According to DFT-r2SCAN, a Si dangling bond (backed by three Si, a centre of the Pb family) with added O near the interface of Si$_4$O$_5$N$_2$/Si(001) (0.9 angstroms inside the silicon from interface 1) (remark: one site in one model; the site was built around H, so may be tight; a lower structure may be missing; the passivant also bonds to other atoms; its rebonding leaves an atom further out short of a bond; not checked against measurements) has a binding energy (positive if bound) relative to a free O atom (charge 0 before and after) of 6.55 eV, a binding energy (positive if bound) relative to a free O atom (charge -1 before and after) of 6.60 eV, a binding energy (positive if bound) relative to a free O atom (Fermi level at the VBM of Si) of 6.55 eV, a binding energy (positive if bound) relative to a free O atom (Fermi level at mid-gap of Si) of 6.55 eV and a binding energy (positive if bound) relative to a free O atom (Fermi level at the CBM of Si) of 6.55 eV.